Computed values

Mg2Au4AgZn in P4/mmm, Cu substituting for Mg (14-fold site), 1 in 8 by DFT-r2SCAN => density of states within about 0.4 eV of the Fermi energy 0.270 states/eV per atom
monoclinic In8PAs3Sb4 in Pm, no. 6, neutral As-on-Sb antisite defect (As(Sb)) (site 4 of 4), cell size N_atoms = 32 by B3LYP => calculated E_gap (HOMO-LUMO) 0.186 eV
monoclinic HfSSe in C2/m, no. 12, sheet, thickness of 5 layers by DFT (LDA) => m_e* 0.35 m₀
Hf-Fe-Rh-Al compound HfFeRhAl, (110) film, ca. 9 Å thick, outermost aluminum exchanged for gallium by DFT-HSE06 (remark: doubtful) => workfunction 4.12 eV
Sr2YCu3O6 (strontium yttrium copper oxide), (101) film, thickness t ≈ 11 Å (ordered-cell indices), Au substitution at the outermost Cu sites by DFT-HSE06 => calculated VBM–CBM gap 0.00 eV
monoclinic Ba2AgB2O6 in C2/m, no. 12, Ge-for-B substitution (Ge(B)), 1/6 substitution by r2SCAN+SOC (remark: doubtful: it includes the strain energy of another functional's geometry) => substitution energy E_sub 2.35 eV
fcc gold, Zr substitutional (Zr(Au)), 1/27 substitution by r2SCAN+SOC => density of states within about 0.4 eV of the Fermi energy 0.377 states/eV per atom
rhombohedral Ga4BiSb3S8 in R-3m, no. 166 by DFT (LDA) (remark: doubtful: it includes the strain energy of another functional's geometry) => GaBiS2–GaSbS2 mixing energy (R-3m endmembers as reference) 0.845 meV/atom
orthorhombic Ag-Cu compound AgCu in Cmmm, no. 65 by PET-MAD-S 1.6 (machine-learned potential) => volume per atom 14.4 Å^3/atom
tetragonal Ti-Ru-Fe compound Ti4RuFe3 in P4/mmm, no. 123 by DFT-PBEsol => compression modulus 215 GPa
tetragonal Ti3IrO (titanium iridium oxide) in I4/mcm, no. 140, neutral Ti vacancy (V(Ti)) (14-fold site), vs. pure elements, 30 atoms/cell by DFT-PBEsol => formation enthalpy 2.20 eV
monoclinic Hf-Nb-Mo compound HfNb6Mo2 in C2/m, no. 12, (100) surface, 9.8 Å thick by r2SCAN+SOC (remark: doubtful: it includes the strain energy of another functional's geometry) => specific surface energy 2.91 J/m²
ZrSnTeS3, P-for-S substitution (P(S)) (site 1 of 3) in a sheet, 1/18 substitution by DFT-HSE06 (remark: doubtful: it includes the strain energy of another functional's geometry) => substitution energy E_sub 1.99 eV
orthorhombic Ba-Mg-Pd compound BaMg4Pd in Pmma, no. 51, neutral Pd vacancy (V(Pd)), cell size N_atoms = 24 by r2SCAN+SOC => density of states within about 0.4 eV of the Fermi energy 0.583 states/eV per atom
hexagonal Zr-Mn-Sn compound Zr6MnSn2 in P-62m, no. 189, neutral Mn-on-Sn antisite defect (Mn(Sn)), cell size N_atoms = 27 by DFT-HSE06 (remark: doubtful: the cells may be in different spin or electronic states, so their differences needn't come from the stated change) => density of states within about 0.4 eV of the Fermi energy 0.710 states/eV per atom, electron spin polarization in an energy window around E_F 5.62 %, total magnetic moment per cell 9.208 μ_B
tetragonal Zr-Zn-In compound Zr3ZnIn2 in P4/mmm, no. 123 by DFT-PBEsol => density of states within about 0.2 eV of the Fermi energy 0.721 states/eV per atom, polycrystalline shear modulus in the Voigt-Reuss-Hill approximation 51.18 GPa, Hill-averaged Young's modulus 132.4 GPa, single-crystal elastic constant C11 159.4 GPa, single-crystal elastic constant C12 73.88 GPa, single-crystal elastic constant C13 85.71 GPa